Calculated properties

With PBEsol, we obtain for CaZrBi2 (R-3m, #166) (uniaxial [1-100] strain of -1.2%) (remark: without LO-TO splitting) an ω_max(Γ) of 184 cm⁻¹. With optB86b-vdW, we obtain for TeSe2 (C2/m, #12) (uniaxial [001] strain of +2%) (remark: doubtful: it relaxed to a cell whose proportions differ from the given one's by over 8%; without LO-TO splitting) an ω_max(Γ) of 164 cm⁻¹.